[r2SCAN] V3Si contact on Si (100): interfacial energy per unit area (γ_int) = 1.24 J/m2
[r²SCAN+rVV10 with HSE06 band edges] orthorhombic Bi2MoO6 (100) on monoclinic Y2MoO6 (010): VBO (film relative to the substrate) = -0.154 eV, CBO (film relative to the substrate) = -0.440 eV
[HSE06 + SOC] Al0.5625Ga0.4375Sb/InAs on Al0.875Ga0.125Sb(001): CBO (second layer relative to the first layer) = -1.33 eV, VBO (first layer relative to the second layer) = 0.294 eV, computed band gap E_g of the first layer = 1.22 eV, computed band gap E_g of the second layer = 0.187 eV
[r²SCAN+rVV10 with HSE06 band edges] hexagonal Ti (0001)/monoclinic Te2O5 (001) Schottky contact (remark: this method failed a lab check: a barrier's change between two metals on one substrate): φ_Bn = 0.185 eV, φ_Bp = 3.15 eV
[r²SCAN+rVV10 with HSE06 band edges] tetragonal KAgO (101) on orthorhombic Si2N2O (100): VBO (film relative to the substrate) = 2.24 eV, CBO (film relative to the substrate) = -1.45 eV
[HSE06 + SOC] In0.5625Al0.0625Ga0.375As–InP heterointerface, pseudomorphic on InP(110): CBO (second layer relative to the first layer) = 0.257 eV, VBO (first layer relative to the second layer) = 0.429 eV, computed band gap E_g of the first layer = 0.698 eV, computed band gap E_g of the second layer = 1.38 eV
[r²SCAN+rVV10] cubic NbN (100) deposited on cubic Li2O (111) (remark: this method failed a lab check: work of separation): work of separation = 0.795 J/m2
[HSE06 + SOC] In0.5625Ga0.4375As–In0.625Ga0.375As heterointerface, pseudomorphic on In0.625Al0.375As(001): CBO (second layer relative to the first layer) = -0.0405 eV, VBO (first layer relative to the second layer) = 0.0142 eV, computed band gap E_g of the first layer = 0.540 eV, computed band gap E_g of the second layer = 0.514 eV
[r²SCAN+rVV10 with HSE06 band edges] orthorhombic BiTaO4 (010) on monoclinic SnNb2O6 (100): VBO (film relative to the substrate) = -1.55 eV, CBO (film relative to the substrate) = 0.179 eV
[r2SCAN] In contact on BAs (001): interfacial energy per unit area (γ_int) = 0.320 J/m2
[r²SCAN+rVV10] trigonal HfS2 (0001) deposited on cubic Cs2PtCl6 (111): work of separation = 0.261 J/m2, minimum interfacial distance = 3.71 Å, interface dipole potential = 0.140 eV
[r²SCAN+rVV10] rhombohedral GaGeTe (0001) deposited on cubic ZnSe (111)B, coincidence cell 2: work of separation = 0.447 J/m2, minimum interfacial distance = 2.63 Å, interface dipole potential = -0.853 eV
[r²SCAN+rVV10] rhombohedral B6O (01-12) deposited on rhombohedral MgTiO3 (01-12): work of separation = 2.84 J/m2, minimum interfacial distance = 1.42 Å, interface dipole potential = 1.66 eV
[r2SCAN] Zr2PbC MAX phase: B_0 = 125 GPa
[r²SCAN+rVV10] ML GaSe in contact with Co (10-10): work of adhesion W_adh for rigid separation = 0.815 J/m2, sheet-to-surface distance = 2.26 Å, work function Φ of the contact = 4.84 eV, change in vacuum level upon adsorption of the 2D material = -0.731 eV
[r²SCAN+rVV10] trigonal CaMg2As2 (0001) deposited on hexagonal CaAgAs (10-10): work of separation = 1.33 J/m2, minimum interfacial distance = 2.60 Å, interface dipole potential = -0.969 eV
[r²SCAN+rVV10] rhombohedral CdCN2 (01-12) deposited on cubic LuNiSb (110): work of separation = 1.47 J/m2, minimum interfacial distance = 2.10 Å, interface dipole potential = 0.0746 eV
[r²SCAN+rVV10 with HSE06 band edges] cubic Xe (111) on cubic Si (111), coincidence cell 2: VBO (film relative to the substrate) = -2.90 eV, CBO (film relative to the substrate) = 2.95 eV
[r²SCAN+rVV10] cubic Pd (100) deposited on tetragonal BaSrTi2O6 (100) [perovskite (110)], coincidence cell 3: minimum interfacial distance = 2.00 Å, interface dipole potential = 1.10 eV
[HSE06 + SOC] Si0.84375Ge0.15625/Ge on Si(001): CBO (second layer relative to the first layer) = 0.349 eV, VBO (first layer relative to the second layer) = -0.895 eV, computed band gap E_g of the first layer = 1.00 eV, computed band gap E_g of the second layer = 0.455 eV
[r²SCAN+rVV10] cubic CaF2 (110) deposited on orthorhombic BiGaO3 (001): work of separation = 0.624 J/m2, minimum interfacial distance = 2.24 Å, interface dipole potential = -1.19 eV
[HSE06 with r²SCAN's spin-orbit shift] bilayer with InOCl on top of InSe: computed band gap E_g of the bottom layer = 2.39 eV, computed band gap E_g of the top layer = 4.25 eV
[r²SCAN+rVV10] Tl (0001) on a rhombohedral trifluoride-type AlF3 (11−20) substrate: separation between the metal and substrate slabs = 2.85 Å
[r²SCAN+rVV10] orthorhombic Ir2Si (010) deposited on hexagonal Ru (10-11), coincidence cell 2: work of separation = 5.45 J/m2, minimum interfacial distance = 2.42 Å, work function difference (film minus the substrate) = 0.185 eV
[r²SCAN+rVV10] tetragonal CaWO4 (112) deposited on rhombohedral BaNiF6 (10-10): work of separation = 0.587 J/m2, minimum interfacial distance = 2.30 Å, interface dipole potential = 0.163 eV
[r²SCAN+rVV10 with HSE06 band edges] TiSi2 (111) (Fddd)/monoclinic Al2O3 (100) Schottky contact (remark: this method failed a lab check: a barrier's change between two metals on one substrate): φ_Bn = 2.94 eV, φ_Bp = 3.70 eV
[r2SCAN] Fe3Hf–HfO2 interface (remark: a learned potential made the glass): workfunction of the detached gate metal = 3.65 eV, work of adhesion W_ad for rigid separation = 3.40 J/m2
[r²SCAN+rVV10 with HSE06 band edges] cubic KH (110) on hexagonal ZnO (11-20): VBO (film relative to the substrate) = 0.312 eV, CBO (film relative to the substrate) = 2.30 eV
[r²SCAN+rVV10] tetragonal BaS3 (001) deposited on SiO2 (001) (P41212): minimum interfacial distance = 2.12 Å
[r2SCAN] YZnGe [P63/mmc, #194]: calculated density = 6.24 g/cm³, decomposition energy ΔE_d (compound minus competing phases) = -68 meV atom⁻¹, cohesive energy = 3.93 eV atom⁻¹, electronic DOS g(E_F) = 0.18 per eV per atom
[r²SCAN+rVV10 with HSE06 band edges] bilayer with Mo0.75W0.25S2 on top of PtSe2 (remark: this method failed a lab check: barrier for holes): VBO (bottom layer relative to the top layer) = 0.253 eV
[r²SCAN+rVV10] hexagonal MnAs (10-10) deposited on cubic BP (110): minimum interfacial distance = 2.09 Å, interface dipole potential = -0.497 eV